| formula | system | method | remark | average distance between the defect H atom and 2 neighboring Hf atoms [Å] |
|---|---|---|---|---|
| m-hafnia | O vacancy paired with a H interstitial defect, charge state +1, 3-fold coordinated O site, C1 symmetry | HSE06 at r²SCAN's lattice | the H fills the vacancy | 2.141 |